Calculated properties

Crystal, System, Method, Remark, "Calculated thin-slab bandgap (transition state, surface states included) [eV]"
low-cristobalite SiO2(101) carrying 4.9 single silanol (≡Si–OH) sites per nm², "etch step (*O)3Zr(OH) + HF(g) → (*O)3ZrF + H2O(g) (HF replacing OH; Zr in place of the reacting Si atom), supercell cross-section 1.63 nm²", HSE06-D3(BJ)//r²SCAN+rVV10, the saddle covers only a later part of the step, 7.41